| compound | symmetry | case | theory | remark | result |
|---|---|---|---|---|---|
| Ni3Cu2Al | P-3m1 | (0001) surface, 18.5 Å film | HSE06 hybrid DFT | - | density of states within about 0.2 eV of the Fermi level 0.368 states/eV per atom |
| L12 VCo3 | - | substitutional Mo impurity at the vanadium site (Mo(V)), 1 in 8 | DFT (PBEsol) | - | substitution energy 0.65 eV |
| Pb4O2SBr2 | #12 | - | vdW-DF-cx | - | hole mass (harmonic mean over directions) 1.335 m_e |
| NaBH4 | P42/nmc | (001) surface, 11.6 Å film | r2SCAN meta-GGA | - | ionization energy 7.10 eV |
| InAl4P2As3 | #44 | (100)-oriented surface, 6.0 Å film | HSE06 hybrid DFT | - | surface energy 0.86 J/m2 |
| PoHgSe2 | #12 | - | DFT-LDA | doubtful: the gap is so narrow that the bands may be inverted | hole mass (harmonic mean over directions) 0.460 m_e |
| PdSe6I2 | #2 | - | DFT-LDA | - | mean electron effective mass 0.65 m_e |
| Ca2CuAgTe2F2 | #115 | - | PET-MAD-S 1.6+D3(BJ) (machine-learned potential) | - | energy of mixing from CaCuTeF and CaAgTeF in the P4/nmm structure 25.48 meV/atom |
| TiCu4 | #62 | (001)-oriented surface, 19.2 Å film | DFT (PBEsol) | - | work function 4.86 eV |
| ZnSnO3 | #30 | (010)-oriented surface, 7.8 Å film | HSE06 hybrid DFT | - | mean distance to the nearest neighbour 1.993 Å; distance between the film's outermost nuclei 6.112 Å; shortest distance between two atoms 1.934 Å |
| ZrCoSi3 | #65 | (100)-oriented surface, 3.8 Å film | HSE06 hybrid DFT | - | density of states within about 0.2 eV of the Fermi level 0.137 states/eV per atom; spin polarisation near the Fermi level 19.07 %; largest spin moment on one atom 1.894 μB |
| Zr4Bi3 | #220 | neutral missing Zr atom (V(Zr)), 28-atom cell, Zr-rich | PET-OMAD-S (machine-learned potential) | - | formation energy 0.78 eV |
| CaMgW2O8 | I-4 | - | DFT (PBEsol) | doubtful | mean electron effective mass 2.45 m_e |
| Sr4As2Te | #141 | neutral missing As atom (V(As)), 28-atom cell, from the pure elements | r2SCAN+rVV10 | - | formation energy 4.20 eV |
| IrPtSi | #216 | substitutional As impurity at the Si site (As(Si)), 1 in 8 | r2SCAN meta-GGA | - | density of states within about 0.4 eV of the Fermi level 0.284 states/eV per atom |
| La10In3Sb3 | #189 | neutral In-on-La antisite (In(La)) (14-fold site), 32-atom cell, from the pure elements | DFT (PBEsol) | - | formation energy 0.55 eV |
| VB3 | #12 | (001)-oriented surface, 16.5 Å film | r2SCAN+rVV10 | - | work function 4.48 eV |
| UPdIn | #157 | neutral In-on-Pd antisite (In(Pd)) (next to 6 In and 3 U), 27-atom cell, from the pure elements | rVV10 | doubtful: it includes the strain energy of another functional's geometry | formation energy 1.62 eV |
| FeGaAl | #107 | - | SevenNet-l3i5 (machine-learned potential) | - | elastic constant C44 92.36 GPa; Poisson's ratio (Hill average) 0.323; longitudinal speed of sound in a polycrystal 5.790 km/s; transverse speed of sound in a polycrystal 2.964 km/s; elastic Debye temperature 420.2 K |
| Sr3PtPd8 | #12 | - | r2SCAN meta-GGA | - | density of states within about 0.4 eV of the Fermi level 0.593 states/eV per atom |
| LaAg2Al3 | #191 | substitutional Hf impurity at the La site (Hf(La)), 1 in 9 | HSE06 hybrid DFT | doubtful | substitution energy 2.50 eV |
| InAl7N8 | #6 | neutral missing N atom (V(N)) (site 3 of 8), 32-atom cell, from the pure elements | MACE-MPA-0+D3(BJ) (machine-learned potential) | - | formation energy 3.60 eV |
| ThZn4 | I4/mmm | (100) surface, 8.4 Å film | r2SCAN meta-GGA | - | mean distance to the nearest neighbour 2.624 Å; distance between the film's outermost nuclei 6.463 Å; shortest distance between two atoms 2.382 Å |
| V3W2Al | #123 | neutral vanadium-on-Al antisite, 24-atom cell | HSE06 hybrid DFT | - | density of states within about 0.4 eV of the Fermi level 0.652 states/eV per atom |
| TaWMo2Co12 | #187 | substitutional vanadium impurity at the Mo site, 1 in 6 | r2SCAN+rVV10 | doubtful | density of states within about 0.4 eV of the Fermi level 0.628 states/eV per atom; spin polarisation near the Fermi level -11.16 %; net spin moment of the cell 17.57 μB; largest spin moment on one atom 1.079 μB |
| Al2B4N5As | #8 | neutral missing N atom (V(N)) (site 1 of 5), 24-atom cell | HSE06 hybrid DFT | - | theoretical gap between filled and empty levels 0.000 eV |
| La2Au4Ga3Sb | #115 | neutral Ga interstitial (Ga(i)), 30-atom cell | HSEsol | - | density of states within about 0.4 eV of the Fermi level 0.368 states/eV per atom |
| GaAlAs2 | #164 | (11-20)-oriented surface, 11.2 Å film | DFT-LDA | doubtful: it includes the strain energy of another functional's geometry | surface energy 0.79 J/m2 |
| Cu2Al | - | (10-10) film, about 11 Å thick ({211} on the underlying cubic axes), with Pt for the outermost Al | HSE06 hybrid DFT | - | density of states within about 0.2 eV of the Fermi level 0.264 states/eV per atom |
| ZrMn4In | #216 | - | HSE12 | - | density of states within about 0.4 eV of the Fermi level 0.323 states/eV per atom; spin polarisation near the Fermi level -22.02 %; largest spin moment on one atom 4.140 μB |
| KNaMg2P2 | #99 | neutral missing Mg atom (V(Mg)), 24-atom cell, from the pure elements | MACE-MPA-0+D3(BJ) (machine-learned potential) | - | formation energy 2.97 eV |
| InGa2Te4 | #121 | - | r2SCAN-L | - | theoretical band gap 0.00 eV |